Calculated properties

Formula, Symmetry, Method, Result
CaPbMo₂O₈ (calcium lead molybdenum oxide), No. 82, CHGNet 0.3.0 (machine-learned potential), modulus of rigidity (Hill average) 17.35 GPa; Young's modulus (Voigt–Reuss–Hill average) 47.92 GPa; C11 98.99 GPa; C12 62.05 GPa; C13 53.45 GPa; C33 77.12 GPa
LaGe2NbO8, I-4m2, SevenNet-0 (machine-learned potential), modulus of rigidity (Hill average) 48.50 GPa; Young's modulus (Voigt–Reuss–Hill average) 132.0 GPa; C11 258.4 GPa; C12 67.16 GPa; C13 116.6 GPa; C33 330.3 GPa
HfTiGe₂Si₂, No. 5, PET-MAD-S 1.6 (machine-learned potential), modulus of rigidity (Hill average) 83.28 GPa; Young's modulus (Voigt–Reuss–Hill average) 201.6 GPa
TiPdSi₂ (titanium palladium silicide), No. 11, PET-OMat-S (machine-learned potential), modulus of rigidity (Hill average) 41.49 GPa; Young's modulus (Voigt–Reuss–Hill average) 113.1 GPa